Simulation summary

monoclinic Y₅S₆ (#12) by DFT-r2SCAN -> minimum interatomic distance 2.733 Å
tetragonal HfPt₆Ag (#123), neutral Pt-on-Ag antisite defect (PtAg), 32-atom cell, chemical potentials of the pure elements by optPBE-vdW (remark: doubtful: it includes the strain energy of another functional's geometry) -> defect formation energy -0.01 eV